Within DFT-LDA, CaMg₂CdO₄ in Cmmm, orthorhombic (+1.5% biaxial strain in the (001) plane) is found to have a calculated band gap of 2.02 eV. CaZn₂As₂ in P3̄m1, trigonal (-3% biaxial strain in the (0001) plane) was studied in PBE0, where its calculated Eg^dir equals 2.312 eV.